Compound & Symmetry & Functional & Unit cell dimension a [Å] & Lattice parameter b [Å] & Unit cell dimension c [Å] \\
\hline
Co3Si5Zr2 & C2/c, No. 15 & r2SCAN meta-GGA & 11.97 & 9.330 & 5.463 \\